1. low-density a-InGaZnO4 (ρ = 4.75 g/cm³), H atom (neighbours Ga at 1.62 Å (which has 3 O), In at 2.19 Å (3 O); nearest O at 2.70 and 2.83 Å) at an O vacancy holding one H (charge 0; as H on metal; the missing O was bonded to 1 In, 1 Ga and 1 Zn; nearest metals In at 1.8 Å, Zn at 2.0 Å, Ga at 2.3 Å, In at 3.7 Å and Zn at 4.1 Å): r²SCAN (remark: a learned potential made the glass; this form is never the stable one in HSE06) s-projected atomic spin population (PAW sphere) 0.029 electrons
2. TaF5 adsorbed on α-cristobalite SiO2(101) with 4.9 single silanols per nm², coverage 0.61 per nm², intact: r²SCAN+rVV10 (remark: this method missed its lab check; counts from the monomer, though the vapour can be largely dimers) energy of adsorption, negative when adsorption is favorable -1.36 eV